First-principles data

Within DFT-HSE06, the H2O/2OH defect from one additional water molecule in amorphous In-Ga-Zn-O (cation composition 1:1:4) (at a site beside a void where it rests at charge 0 as two hydroxyls, with O bonded to Ga at 1.88 Å, Zn at 2.04 Å, Zn at 2.30 Å, and O bonded to Zn at 1.93 Å, Zn at 1.99 Å, Fermi level at the conduction band minimum, against water vapour) (remark: a learned potential made the glass; not checked against measurements, and a related check on crystals missed; without dispersion; one site in one model) is found to have a formation energy in charge state 0 of -0.82 eV.

Within DFT-r2SCAN, Sc/V co-doped tetragonal ZrO₂ (P42/nmc) with 9.38% Sc and 9.38% V on the cation sites (stress-free, one quasi-random Zr26Sc3V3O64 cell) (remark: not checked against measurements) is found to have a shortest edge length of the pseudo-cubic unit cell of 5.059 Å, a length of the middle pseudocubic axis of 5.104 Å and a longest pseudocubic lattice parameter of 5.230 Å.

Within rev-vdW-DF2, dissociation of adsorbed SiH₃ into adsorbed SiH₂ and an adsorbed H atom on Si-terminated PtSi(011) (axes b < a < c) (remark: this method missed its lab check; the saddle has no imaginary mode on a rigid slab) is found to have a forward activation barrier from the adsorbed reactant of 0.72 eV.

Within PBEsol ΔSCF on r2SCAN+rVV10 geometries, an F atom (in HF, which has no bond to the surface; bonded to H; donating an H bond to F) of reacted XeF2 (split into Xe (with no bond to the surface), HF (with H from the slab, with no bond to the surface) and F (on Si)) on (0001)-oriented 4H-SiC with all top-layer Si atoms capped 1:1 by H (coverage 1.02 per nm²) (remark: not checked against measurements; other products may be lower) is found to have a F 1s BE shift (reference: F attached to Xe in XeF₂ vapor) of -0.10 eV.

A surface O atom (bonded to H and 2 Al, and to Ti of the adsorbate; donating an H bond to O; 1.4 Å below the adsorbate-free surface's top heavy atom) beside intact adsorbed TiF4 on amorphous Al2O3 with 7.2 OH per nm² (coverage 0.90 per nm²) was studied in r2SCAN+rVV10 (remark: one small patch, and a learned potential made the glass; the surface is metastable, as it has a lower form; partly dissociated, with a bond stretched by over 18%; a bond of the surface opens), where its internuclear distance of the oxygen-hydrogen bond equals 0.99 Å, its shortest O-Al bond distance equals 1.84 Å, its O-Al bond length (max) equals 1.91 Å, its distance from surface O to the bonded Ti atom of the adsorbate equals 2.34 Å and its donated H-bond length (H···O) equals 1.79 Å.

Within transition-state theory with Eckart tunneling on ωB97M-V//ωB97X-D3(BJ), the insertion reaction BCl₃ + SiCl₂ → BCl₂SiCl₃ in the gas phase (remark: this method missed its lab check on rates; may be far slower at low pressure) is found to have a log₁₀ reaction probability per collision (100 °C, high-pressure limit) of -5.7, a log₁₀ reaction probability per collision (200 °C, high-pressure limit) of -5.6, a log₁₀ reaction probability per collision (300 °C, high-pressure limit) of -5.4 and a log₁₀ reaction probability per collision (400 °C, high-pressure limit) of -5.3.

Within DFT-r2SCAN, an O atom (of a hydroxyl; neighbours Zn at 1.99 Å (which has 4 O), Zn at 2.05 Å (4 O), In at 2.50 Å (4 O); H at 0.974 Å; 0.97 Å from the defect) at interstitial H (charge -1; as a hydroxyl; nearest metals Zn at 2.5 Å, Zn at 2.5 Å, In at 2.6 Å, Ga at 2.7 Å and Ga at 2.9 Å) in InGaZnO₄ (amorphous, low density, 5.53 g/cm³) (remark: not checked against measurements; a learned potential made the glass; metals trap two of the electrons, and in HSE06 such forms are almost never as stable as charge +1; without the cell's charged background, about 0.2 eV higher per unit of positive charge; with the core hole its sign may differ) is found to have an O 1s XPS binding energy shift (initial-state approximation) referenced to the mean of all O sites in the defect-free film of -0.07 eV and an initial-state O 1s core-level binding energy shift relative to the same atom in the defect-free structure of 0.25 eV.

Within rev-vdW-DF2, an α-In₂Se₃/α-In₂Se₃ bilayer (top layer fourfold side down, bottom layer fourfold side up) undergoing interlayer translation from AcBbA BcCaB to AcBbA CaAbC (under a vertical pressure of 2 GPa, sites lettered from the bottom, anions in capitals) (remark: not checked against measurements; a layer's own planes slip at some shifts, so it may keep its form only by symmetry) is found to have an a (constrained to the monolayer lattice constant a_ML) of 4.057 Å, a Δ(V_vac,top − V_vac,bottom) of 32.6 mV and a 2D ferroelectric polarization (half the magnitude of the out-of-plane dipole change per area on switching) of 0.144 pC/m.

A Zn atom (bonded to 4 O; 3.34 Å from the defect) at an O vacancy (charge 0; the missing O was bonded to 1 Ga and 2 Zn; nearest metals Ga at 1.6 Å, Zn at 1.6 Å, Zn at 2.8 Å, Zn at 3.0 Å and Zn at 3.3 Å) in amorphous indium gallium zinc oxide with an atomic ratio of In:Ga:Zn = 2:1:1 was studied in HSE06 on r2SCAN geometries (remark: such values missed their lab check; a learned potential made the glass), where its nuclear quadrupole coupling constant C_Q of ⁶⁷Zn equals 9.7 MHz.

[Ni(H₂O)₆]³⁺(aq) ⇌ [Ni(OH)(H₂O)₅]²⁺(aq) + H⁺(aq) was studied in ωB97M-V/C-PCM//B3LYP-D4 with no outer waters and a literature proton hydration energy (remark: the same calculation in ωB97M-V/SMD missed its lab check; a ligand is largely a radical, so the oxidation state is only formal), where its pKa (25 °C) equals -30.8.

Within LAK on r2SCAN geometries, Zr-doped InGaZnO₄ (R3m, 25% of In sites substituted, 3.1×10²¹ cm⁻³) (crystal with Ga and Zn in separate layers, periodic array of neutral dopants, at the undoped r2SCAN lattice, no spin-orbit coupling) (remark: the same calculation in HSE06 missed its lab check; the Fermi level is uncertain) is found to have a Fermi level relative to the valence band maximum of 3.920 eV and a doping-induced increase in optical bandgap of 1.947 eV.

Within B2GP-PLYP-D3(BJ)//ωB97X-D3(BJ), the gas-phase dissociative electron attachment e⁻ + Ni(CO)3(NMe3) → Ni(CO)3⁻ + NMe3 (remark: not checked against measurements; spin-contaminated) is found to have an E_th (thermochemical, 0 K) of 0.38 eV.

Ba-substituted perovskite SrTiO₃ (1 Ba on Sr sites per 4 formula units) ((001) film clamped to the lattice of SrMoO3, space group Pm, pseudocubic axes a ≤ b, single domain at 0 K and fixed strain) was studied in DFT (LDA) (remark: the same calculation in r2SCAN+rVV10 missed its lab check; for one orientation of the dopants; the cell is polar, so this may be a frozen ferroelectric's response; omits the quantum motion that keeps real SrTiO3 non-polar), where its average static dielectric constant equals 132, its through-thickness static relative permittivity equals 172, its static dielectric constant along a equals 109, its static κ along the b axis equals 116 and its ε_c(0) equals 172.

Within rev-vdW-DF2, adsorbed HI on the aluminum-terminated (001) surface of θ-phase CuAl₂ precovered by 13.7 oxygen atoms per square nanometer (1.46 nm² cell) (remark: the surface itself rearranges; the layer rearranges into a lower form than its reference; an adsorbed state may be short-lived; the layer has a lower arrangement that the search missed; may include a further rebuilding of the surface) is found to have a nearest surface Al distance from adsorbate I of 3.01 Å and a d_I–H of the adsorbed species of 1.64 Å.

the product complex of the gas-phase protolysis WH2Cp2 + HI → WH2CpI + CpH (singlet) was studied in ωB97X-D3(BJ), where its relative entropy at 298 K and 1 bar (vs. separated reactants) equals -145.9 J/(mol K) and its Σq_Hirshfeld (atoms of reactant 1) equals 0.22 e.

Within ωB97M-V/C-PCM//B3LYP-D4, the aqueous cleavage of the Ge-Cl bond of Ge(OH)3-Cl by water (3 further explicit waters, in pure water, associative path) (remark: this method missed its lab check; in ωB97M-V/SMD it lies below a neighboring minimum, so is no barrier from that side) is found to have a Gibbs free energy of the second transition state (H transfer) relative to the separated reactants at 25 °C of 11.6 kJ mol⁻¹.

Within DFT-r2SCAN, InGaZnO₄ (space group R3m) with 6.25% Ti substitution on the Zn sublattice (7.7×10²⁰ cm⁻³) (crystal with Ga and Zn in separate layers, periodic array of neutral dopants, at the undoped r2SCAN lattice, no spin-orbit coupling) (remark: not checked against measurements) is found to have a root-mean-square matrix element for electron scattering by dopants, multiplied by the cell volume, at wavevector transfer 0.60 Å⁻¹ and 1.09 eV from the band edge of 16 eV Å³.

a Si dangling bond (backed by two C and one N) near the interface of nitrided SiO2 on 4H-SiC(11-20) (0.6 Å into the 4H-SiC from interface 2, total charge -1, reaction: Si-H → bare Si + H in a nearby bond) was studied in HSE06 + transition-state theory with a kT/h prefactor (remark: one path at one site in one model; the bonds that change differ from those named; this method missed its lab check), where its base-10 logarithm of the reverse rate constant (s⁻¹) including zero-point energy at 125 °C equals 10.8 and its base-10 logarithm of the reverse rate constant (s⁻¹) including zero-point energy at 400 °C equals 11.9.

Within transition-state theory on r2SCAN+rVV10, WCl5 adsorbed on amorphous SiO₂ surface with an OH density of 4.1 nm⁻² (1.45 nm² cell) (remark: not checked against measurements; one patch of a glass that a learned potential made; the slab has a lower form) is found to have an Arrhenius activation energy of molecular desorption at 250 °C of 1.09 eV, a log10 of the pre-exponential factor for molecular desorption in s⁻¹ at 250 °C of 18.0, a lg(k_des/s⁻¹), molecular desorption, T = 150 °C of 5.0, a lg(k_des/s⁻¹), molecular desorption, T = 250 °C of 7.5, a lg(k_des/s⁻¹), molecular desorption, T = 350 °C of 9.2 and a lg(k_des/s⁻¹), molecular desorption, T = 450 °C of 10.4.

Within r2SCAN+rVV10, a Mo atom (bonded to O and 4 Cl, and to O of the surface) of intact adsorbed MoOCl4 on O-precovered Ru(0001) (0.25 ML, hcp sites, 2×2) (coverage 0.99 per nm²) (remark: at best metastable, as a reacted form is lower) is found to have an internuclear distance of the molybdenum-oxygen bond of 1.74 Å, a shortest Mo-Cl bond distance of 2.29 Å, a Mo-Cl bond length (max) of 2.65 Å, a d(Mo–O_surf) of 2.06 Å and a height relative to the topmost heavy atom of the surface before adsorption of 1.5 Å.

The O atom (of those within 4 Å) whose 1s level changes most at an O vacancy (charge 0) in amorphous In-Ga-Zn oxide (In:Ga:Zn = 5:1:3) was studied in r2SCAN with a full core hole (remark: such values missed their lab check; a learned potential made the glass; some sites may ionize in a larger cell; some sites aren't minima in HSE06), where its O K-edge XAS center-of-mass shift vs. the same atom with no defect (avg. of 15 sites) equals -0.07 eV, its shift in the centre of gravity of the O K-edge absorption with respect to the same atom in the absence of the defect, minimum across 15 sites equals -0.39 eV, its shift in the centre of gravity of the O K-edge absorption with respect to the same atom in the absence of the defect, maximum across 15 sites equals 0.21 eV and its O K-edge NEXAFS centroid shift scatter (1σ, N = 15 sites) equals 0.19 eV.

Within r2SCAN ΔSCF on r2SCAN+rVV10 geometries, a surface Si atom (bonded to 4 Ni and Si, and to Cl of the adsorbate; 0.1 Å above the adsorbate-free surface's top heavy atom; one of 2 alike) beside reacted SnCl4 (split into Cl2Sn (on Ni and Si) and 2 × Cl (on Si)) on pristine (010) facet of Pnma NiSi (smallest lattice constant b) (coverage 0.89 per nm²) (remark: its lab check passed, but had no case like this; the thin slab distorts; the surface is metastable, as it has a lower form; other products may be lower) is found to have a Si 2p3/2 BE (vs. E_F, one-point calibration to experiment) of 99.84 eV, a Si 2p3/2 binding energy shift relative to the substrate peak of 0.27 eV, an initial-state term of ΔE_B(Si 2p3/2) relative to the substrate line of 0.18 eV and a Si 2p3/2 final-state shift vs. the substrate line of 0.09 eV.

Within DFT (LDA), cation-codoped polar orthorhombic Hf₀.₅Zr₀.₅O₂ containing Sc (6.25% of cation sites) and Ta (6.25% of cation sites) (stress-free, one quasi-random Hf14Zr14Sc2Ta2O64 cell, single domain, axis 1 the long one and 3 along the polarization as counted from fluorite) (remark: not checked against measurements) is found to have a d33 of -2.8 pm/V, a d31 of -1.5 pm/V, a d32 of -2.2 pm/V, a d15 of -2.1 pm/V, a d24 of 8.1 pm/V and a thin-film piezoelectric coefficient d33,f along c, substrate-clamped of -4.10 pm/V.

Within DD-PBE0 on HSE06 geometries, the B_Si-Cᵢ associate in Si-I (charge 0, spin 1/2, about C2v symmetry, nucleus: Si with 4 Si at 2.34 to 2.36 Å, 6.57 Å from the atom with the most spin, mean of 4 alike) is found to have a net unpaired spin inside the atomic Voronoi polyhedron of 0.005 electrons.